Computed values

According to MACE-MPA-0+D3(BJ) (machine-learned potential), P substituting for Te (PTe) (next to 3 Ga) in GaInTe<sub>2</sub> (space group P-6m2, no. 187) (site fraction 1/16) has a substitution energy of 0.66 eV.